| formula | symmetry | functional | E_f [eV per atom] |
|---|---|---|---|
| U3K2Te4O18 | P-1, triclinic | r2SCAN meta-GGA | -2.25 |